Computed values

At the r²SCAN level, the (111) surface of Ta35WN18 [Cm] shows a γ_surf of 2.74 J/m².
At the r2SCAN+rVV10 level, 1T-cobalt ditelluride shows a bulk modulus B_0 of 54 GPa.
At the r²SCAN level, Mn3NiSb3 [Pnma] shows an enthalpy of formation of -0.18 eV/atom.
According to HSE06, Sn2GeSi [I-42d] has a calculated VBM–CBM gap of 0.61 eV.
According to r²SCAN, Co3CsO6 [P63/mcm] has a net magnetization of 0.00 Bohr magnetons per atom.
According to PBEsol, Au2Cd3Hg2Rh2 [Cmmm] has a crystallographic density D_x of 13.84 g/cm3 and a D(E_F) of 0.37 per eV per atom.
According to r2SCAN+rVV10, the (22-1) surface of As2Ba4Te [Cc] has a γ_surf of 0.66 J/m².
At the r2SCAN+rVV10 level, the (0001) surface of Zr2TeI2 [R3m] shows a γ_surf of 0.15 J/m².
At the r2SCAN+U level, GdO5SiTi [Pbam] shows an enthalpy of formation of -3.35 eV/atom.
At the rev-vdW-DF2 level, SnICl [Pmmn] shows an average volume per atom of 36.5 Å³ per atom.
According to r²SCAN, B14Hf6Li2Na [R-3m] has an average volume per atom of 11.1 Å³ per atom.
At the HSEsol level, AgAl23Sn12Te12 [P1] shows an average volume per atom of 29.5 Å³ per atom.